Calculated properties

## ZB GaAs, vacancy-Si pair (V_As–Si_As), charge 0, atom: As with 4 Ga at 2.40 to 2.48 Å, 4.1 Å from the defect
r²SCAN results
ground-state q_Bader(As): -0.66 e
shift in the QTAIM atomic charge of As from its value in the defect-free crystal: 0.01 e